Within r2SCAN meta-GGA, C trapped at a vacancy in Au (space group Fm-3m) (C next to 5 Au) (remark: not checked against measurements) is found to have a vacancy trapping energy of interstitial carbon neglecting zero-point energy (positive when trapping is favorable) of 0.18 eV and an E_b of interstitial C to the vacancy (with ZPE, E_b > 0 for attraction) of 0.19 eV.

The V_Ru–C complex in RuTi (space group Pm-3m) (1 Ru and 4 Ti around the carbon atom) was studied in r2SCAN+rVV10 on rescaled r2SCAN geometries (remark: not checked against measurements), where its vacancy trapping energy of interstitial carbon neglecting zero-point energy (positive when trapping is favorable) equals 1.06 eV and its trapping energy of interstitial carbon at the vacancy (positive if trapping is favourable, including r2SCAN zero-point energy) equals 1.06 eV.

The V_B–C complex in ZrB2 (space group P6/mmm) (C adjacent to 3 B) was studied in RPBE on rescaled r2SCAN geometries (remark: not checked against measurements), where its vacancy trapping energy of interstitial carbon neglecting zero-point energy (positive when trapping is favorable) equals 5.71 eV and its trapping energy of interstitial carbon at the vacancy (positive if trapping is favourable, including r2SCAN zero-point energy) equals 5.76 eV.